Al at the P site of monolayer black phosphorus (free-standing) by r²SCAN+rVV10 -> q at E_F = E_VBM + E_g/2 0.00 e
Si_S point defect in suspended monolayer 1T-PtS₂ by rev-vdW-DF2 -> q at E_F = E_VBM + E_g/2 0.00 e
single Cl adatom on 2% biaxially tensile-strained freestanding monolayer 2H-WS₂ by HSE06 hybrid DFT -> q at E_F = E_VBM + E_g/2 0.00 e, highest accessible stable charge state q 1 e, lowest accessible stable charge state q -1 e
single Ni adatom on 2% biaxially tensile-strained freestanding monolayer 2H-MoS₂ by dielectric-dependent range-separated hybrid r²SCAN -> q at E_F = E_VBM + E_g/2 0.00 e, highest accessible stable charge state q 1 e, lowest accessible stable charge state q 0.00 e
F on Sb's site in free-standing monolayer antimonene (buckled honeycomb) by HSE06 hybrid DFT -> q at E_F = E_VBM + E_g/2 0.00 e, highest accessible stable charge state q 0.00 e, lowest accessible stable charge state q -1 e